First-principles data

According to PET-OMat-S (machine-learned potential), rhombohedral Sc₄CdCu₂Zn (R3̄m, #166) ((0001) plane strained biaxially by +1.5%, remaining dimensions unchanged) has a strain-induced change in total energy of 4.634 meV per atom and an avg. in-plane stress (+ = tension) of 2.536 GPa.